- β-phase ZrF4(100), reaction Zr* + 4 F* + DME(g) → Zr vacancy + ZrF4(DME)(g) (DME = 1,2-dimethoxyethane) at a top Zr atom (originally bonded to 6 F), 1.54 nm² supercell: RPBE//r²SCAN+rVV10 (remark: not checked against measurements) overall reaction energy per removed atom 0.20 eV
- an In vacancy near the interface of Al2O3 on As-terminated In0.5Ga0.5As(001), 8.4 Å into the In0.5Ga0.5As from interface 2, the lower As-terminated (001) face of In0.5Ga0.5As against Al2O3, at a site bonded to 4 As: TASK (remark: one site in one model; a metastable level in HSE06; the defect moves or rebonds away from this site; not converged with the cell's size; the same calculation in HSE06 missed its lab check) (+1/0) charge transition level above the VBM of In0.5Ga0.5As 0.57 eV
- baddeleyite-type HfO2, complex of lanthanum replacing hafnium and hydrogen at an interstitial site, q = +1, point group C1: DFT-r2SCAN H–O bond length at the defect 0.977 Å, H···O distance from the defect H atom to the nearest acceptor it points toward 1.835 Å, total spin magnetic moment 1 Bohr magnetons
- initially bare GaAs(110), after adsorbing 4.4 F per nm², 1.35 nm² cell: r²SCAN+rVV10 (remark: a rebuilt layer, which a real surface needn't reach; from a provisional projection) mean ICOHP for F-Ga pairs where the added F binds to 2 Ga -4.32 eV, ICOBI_avg (F–Ga) for added F with 2 F–Ga bonds 0.41